Simulation summary

| crystal | space group | functional | computed Eg [eV] |
|---|---|---|---|
| Mg2KCl5 | No. 63 | DFT-r2SCAN | 5.51 |
| Y2WO6 | P2/c | DFT-HSE06 | 4.86 |
| V4MnK2O12 | No. 14 | DFT-HSE06 | 2.56 |
| Cs3TlMn2Br9 | P-3m1 | DFT-HSE06 | 0.00 |